According to GGA-PBE, TaNb4CN4 (Amm2, no. 38) (at 4 gigapascals) has a computed energy band gap of 0.0 eV.
According to GGA-PBE, ZrSi4Ge5 (I-4m2) has a computed energy band gap of 0.0 eV.
At the HSE level, Y2MnSe4 (Fd-3m) shows a computed energy band gap of 1.6 eV.
At the GGA-PBE level, intermetallic Ag6InBi (Pmm2, no. 25) shows a computed energy band gap of 0.0 eV.
According to GGA-PBEsol, Ag4AsF (R-3m, no. 166) (at 2.5 gigapascals) has a computed energy band gap of 0.0 eV.
According to GGA-PBE, GeSc2SeTe3 (Imm2, no. 44) (under uniaxial strain of +1.5% in the [001] direction, other dimensions fixed) has a computed energy band gap of 0.2 eV.
According to AM05, barium zinc selenide (BaZnSe2) (P3m1, no. 156) (at 0.5 gigapascals) has a computed energy band gap of 0.6 eV.
At the HSE level, a sheet of MoZrTiS6 shows a computed energy band gap of 0.0 eV.
At the HSE06@PBE level, SiCO4 (Cmmm, no. 65) (at 8 gigapascals) shows a computed energy band gap of 4.1 eV.
At the GGA-PBEsol level, palladium platinum cobalt oxide (PdPtCo2O4) (C2/m, no. 12) shows a computed energy band gap of 0.0 eV.
According to HSE06@PBE, Ag2BeSiO4 (Pc, no. 7) has a computed energy band gap of 2.6 eV.
According to PBE0, In2GaAs3 (P3m1) (P3m1 order with 33% unlike pairs) has a computed energy band gap of 0.4 eV.
According to HSE06@PBE, GeSi2N4 (Cc, no. 9) (under biaxial strain of -2.25% in the (001) plane, other dimensions fixed) has a computed energy band gap of 5.3 eV.
According to GGA-PBE, Sc3In2N5 (R-3m) (+1.5% biaxial strain in the (0001) plane, other dimensions held) has a computed energy band gap of 1.3 eV.
According to GGA-PBE, a two-dimensional structure of TaRe2S5Se has a computed energy band gap of 0.0 eV.
At the r2SCANh level, bismuth manganese sulfide (BiMnS3) (C2/m, no. 12) (+2.25% isotropic strain within the (010) plane) shows a computed energy band gap of 0.9 eV.
According to HSE06+D3(BJ), beta-cuprous chloride has a computed energy band gap of 2.4 eV. In experiments on CuCl (F-43m), the band gap is 3.4 eV.
According to HSE06@PBE, indium gallium aluminum sulfide (InGa2AlS6) (R3, no. 146) has a computed energy band gap of 2.2 eV.
At the r²SCAN level, SiO2 (C2/c) (-1.6% uniaxial strain along [001]) shows a computed energy band gap of 6.3 eV. Measurements on unstrained SiO2 (amorphous) find a band gap of 8.9 eV (approximate).
According to GGA-PBEsol, Ti3Co3Ge2Si (P-62m, no. 189) (+1% isotropic strain within the (0001) plane) has a computed energy band gap of 0.0 eV.
According to HSE06@PBE, norsethite BaMgC2O6 (R-3m, no. 166) (+0.75% isotropic strain within the (10-10) plane) has a computed energy band gap of 6.2 eV.
According to RPBE, Cd3CoSe2S2 (Amm2, no. 38) (spin-paired calculation) has a computed energy band gap of 0.0 eV.
At the rSCAN level, lead zirconium titanium oxide (Pb3ZrTi2O9) (Pm, no. 6) ([100], [010] shear strain component = +1.5%) shows a computed energy band gap of 2.4 eV.
According to GGA-PBEsol, Nb2AsP (Pc, no. 7) (under uniaxial strain of +1.5% in the [001] direction, other dimensions fixed) has a computed energy band gap of 0.0 eV.
At the GW (G₀W₀@PBE) level, Cd2SSe (P3m1) shows a computed energy band gap of 1.5 eV.
At the optB88-vdW level, PbBrI (R3m, no. 160) (under biaxial strain of +2.4% in the (0001) plane, other dimensions fixed) shows a computed energy band gap of 2.4 eV.
According to revTPSS, VNbCN (P4/mmm, no. 123) has a computed energy band gap of 0.0 eV.
At the DFT-LDA level, Pd2GaSb (Pmn21) (on the lattice of Ni2GaSb) shows a computed energy band gap of 0.0 eV.
At the HSE level, GeSi3O8 (C2) shows a computed energy band gap of 6.6 eV.
According to HSE06@PBE, magnesium aluminum zirconium oxide (MgAl2ZrO6) (P4/mmm, no. 123) has a computed energy band gap of 3.9 eV.
According to GGA-PBEsol, a sheet of Bi2SbAsSe3Te3 (+2% biaxial strain in its plane) has a computed energy band gap of 0.6 eV.
At the WC level, IrPtO4 (P-3m1) (+0.8% biaxial strain in the (0001) plane) shows a computed energy band gap of 0.0 eV.